DFT results

PBEsol predicts that tetragonal GaNaSe₂ (#122) has a hole effective mass (harmonic mean over directions) of 0.451 m_0, a C11 of 63.40 GPa, a C12 of 25.10 GPa, a C13 of 25.82 GPa and a C33 of 24.22 GPa.

SevenNet-0 (machine-learned potential) predicts that monoclinic Au₂Ga₂SSe₃ (#5) has a mean atomic volume of 24.2 A^3/atom.

HSE06 gives monoclinic CaI₄Tl₂ (#12) (2 GPa) a computed direct gap E_g,dir of 3.529 eV.

r2SCAN gives trigonal AsGaIn₅P₅ (#156) (remark: without LO-TO splitting) a highest-frequency Γ mode without LO–TO splitting of 361 cm^-1.